DFT results

formula, symmetry, system, functional, result
Be₂SeS, "Cmmm, no. 65", -, SCAN, electron effective mass m* 0.46 m₀
wurtzite ZnTe, "P6₃mc, no. 186", shear strain of +1.12% between the [0001] and [11̄00] directions, PET-MAD-S 1.6+D3(BJ) (machine-learned potential), E(ε) − E(0) 0.193 meV atom⁻¹; tangential stress 0.210 GPa